Calculated properties

LDA gives SiSe2 (space group P63/mmc) (remark: doubtful: it includes the strain energy of another functional's geometry) an energy per atom referenced to the I-42d structure of 381.9 meV per atom.